{"compound": "MgY2ScC", "space_group": "P4/mmm", "system": "neutral Vac_Mg, supercell size: 40 atoms", "method": "WC", "electronic DOS in a window of about ±0.4 eV centered on the Fermi energy [states/eV per atom]": 0.893}
{"compound": "Ba2IrO6", "space_group": "P63mc", "system": "neutral Vac_Ir, supercell size: 54 atoms", "method": "HSE06", "electronic DOS in a window of about ±0.4 eV centered on the Fermi energy [states/eV per atom]": 0.246}
{"compound": "CaTi2O4", "space_group": "Cmcm", "system": "Re_Ti, substitution level 1/12", "method": "SG4", "electronic DOS in a window of about ±0.4 eV centered on the Fermi energy [states/eV per atom]": 0.398}
{"compound": "NbW3Mo2", "space_group": "Imma", "method": "rev-vdW-DF2", "electronic DOS in a window of about ±0.4 eV centered on the Fermi energy [states/eV per atom]": 0.484}
{"compound": "VW5N6", "space_group": "P-6m2", "system": "O substituting for N (site 1 of 3), 1 in 24", "method": "r2SCAN+D3(BJ)-ATM", "electronic DOS in a window of about ±0.4 eV centered on the Fermi energy [states/eV per atom]": 0.452}
{"compound": "Rb2PdAgF6", "space_group": "I4/mmm", "system": "neutral Vac_F (site 1 of 2), supercell size: 30 atoms", "method": "GGA-PBEsol", "electronic DOS in a window of about ±0.4 eV centered on the Fermi energy [states/eV per atom]": 0.226}
{"compound": "Ba3ZrCr2O9", "space_group": "P-3m1", "system": "neutral Ba vacancy (site 1 of 2), 30-atom cell", "method": "HSE06", "electronic DOS in a window of about ±0.4 eV centered on the Fermi energy [states/eV per atom]": 0.203, "spin polarization near the Fermi level [%]": 87.23, "total magnetic moment per cell [μ_B]": 6, "maximum local spin moment [μ_B]": 2.118}
{"compound": "Sc3SnCN", "space_group": "P-3m1", "method": "HSE12s", "remark": "doubtful", "electronic DOS in a window of about ±0.4 eV centered on the Fermi energy [states/eV per atom]": 0.301}
{"compound": "HfPdCuIn", "space_group": "F-43m", "method": "rev-vdW-DF2", "electronic DOS in a window of about ±0.4 eV centered on the Fermi energy [states/eV per atom]": 0.395}
{"compound": "Sr8PtBi5", "space_group": "I-4", "system": "neutral Pt_Bi (site 1 of 2), supercell size: 28 atoms", "method": "HSE06", "electronic DOS in a window of about ±0.4 eV centered on the Fermi energy [states/eV per atom]": 0.425}
{"compound": "SiBi3O7", "space_group": "P63", "system": "neutral Si vacancy, 44-atom cell", "method": "SOGGA", "electronic DOS in a window of about ±0.4 eV centered on the Fermi energy [states/eV per atom]": 0.074}
{"compound": "NbPt6In", "space_group": "P4/mmm", "system": "neutral C_i, supercell size: 32 atoms", "method": "r2SCAN+SOC", "electronic DOS in a window of about ±0.4 eV centered on the Fermi energy [states/eV per atom]": 0.566}